First-principles data

C6H16Al2Cl4N2 in P-1, +0.5% axial strain in the [010] direction by HISS => computed VBM–CBM gap 7.72 eV